DFT results

compound & symmetry & theory & result \\
\hline
ilmenite-type ZnMnO3 & - & r²SCAN+U & magnetic moment on the manganese atom 2.65 Bohr magnetons \\
MnZrSe4 & C2/m & r²SCAN+rVV10 & magnetic moment on the manganese atom 3.36 Bohr magnetons \\
ZnNiCrO4 & Imma & r²SCAN+U & magnetic moment on the nickel atom 1.44 Bohr magnetons; magnetic moment on the chromium atom 2.18 Bohr magnetons \\
La3Fe13B2 & P6/mmm & r²SCAN & magnetic moment on the boron atom -0.21 Bohr magnetons \\
Ti3Mn2Ru & P4/mmm & r²SCAN & magnetic moment on the manganese atom 2.09 Bohr magnetons; magnetic moment on the ruthenium atom 0.16 Bohr magnetons \\
Li2Np2VS6 & C2/m & r²SCAN & magnetic moment on the neptunium atom 3.09 Bohr magnetons; magnetic moment on the vanadium atom 2.18 Bohr magnetons \\
K2NiWO2(PO4)2 & P41212 & r²SCAN+U & magnetic moment on the nickel atom 1.73 Bohr magnetons \\
Ba2MgZn4Al3 & P-4m2 & r²SCAN & magnetic moment on the barium atom 0.03 Bohr magnetons; magnetic moment on the magnesium atom 0.04 Bohr magnetons \\
RbK2GdCr2O8 & C2 & r²SCAN+U & magnetic moment on the gadolinium atom 6.84 Bohr magnetons; magnetic moment on the chromium atom 0.76 Bohr magnetons \\
Li2CaEuF8 & I-4 & r²SCAN & magnetic moment on the europium atom 5.52 Bohr magnetons \\
K3Cu2HgF9 & P-3m1 & r²SCAN & magnetic moment on the copper atom 0.76 Bohr magnetons \\
In2Nb6VCl18 & R-3 & r²SCAN+U & magnetic moment on the vanadium atom 2.55 Bohr magnetons \\